Simulation summary

crystal & system & functional & remark & quadrupole interaction constant eQV_zz/h for zirconium-91 [MHz] \\
\hline
monoclinic ZrO$_2$ & complex formed by substitutional Nb on the Zr site and a H interstitial, charge +1, spin 1/2, about C1 symmetry, nucleus: Zr with 7 O at 2.05 to 2.26 Å, 3.54 Å from the atom with the most spin & DD-PBE0 on HSE06 geometries & not checked against measurements & -21.9 \\